At the r²SCAN level, Li5CoN2 [Pmmm] shows a largest atomic moment of 1.50 μB, a magnetisation of 0.00 T and a lead of parallel spins over the best other order of -251.2 meV per magnetic atom.

According to r2SCAN+U, triclinic Cu3Co2W2O11 [P-1, no. 2] has a largest atomic moment of 2.52 μB and a magnetisation of 0.00 T.